DFT results

* skutterudite Ru4LaSb12: DFT-r2SCAN shear modulus 57 GPa, Young's modulus 144 GPa